Formula & Space group & Functional & Remark & Formation energy per atom [eV per atom] \\
\hline
Co$_{4}$NiAl$_{5}$ & No. 83 & PW91 & doubtful: it includes the strain energy of another functional's geometry & -0.59 \\